formula & case & theory & remark & activation barrier (from the adsorbed state) [eV] & transition-state energy (relative to the separated reactants) [eV] \\
\hline
TiN(111), with a full layer of O in the places of the next N, and H on one O in three & reaction C5H13O2Si* + H2 → C5H14O2Si + H* at a full inhibitor layer of trimethoxy(propyl)silane (bound by Si(nPr)(OMe)3 + H* → SiC5H13O2* + CH4O; 1.8 per nm²), 1.62 nm² cell & r²SCAN+rVV10 & this method missed its lab check on layers' densities and losses; a lower path may exist & 2.92 & 2.80 \\